{"compound": "GaN", "system": "Ge_{Ga}–Cd_{Ga} center, charge +1, spin 1/2, about C1 symmetry, nucleus: Ga with 4 N at 1.93 to 1.97 Å, 5.16 Å from the atom with the most spin", "method": "DD-PBE0 on HSE06 geometries", "e²qQ/h for ⁶⁹Ga [MHz]": 4.14, "net spin within the atom's Voronoi cell [electrons]": 0.003}